DFT results

When an O vacancy with 2 N in place of 2 O beside it near the interface of amorphous HfO2 on amorphous In2O3 (0.6 Å into the amorphous In2O3 from interface 1) is calculated with TASK (remark: one site in one model; the glass itself may hold the carrier; the defect moves or rebonds away from this site; includes a wider rearrangement of the stack; an unsure charge correction; the same calculation in HSE06 missed its lab check), the thermodynamic transition level ε(+3/+2) relative to the valence band maximum of amorphous In$_2$O$_3$ is 1.77 eV.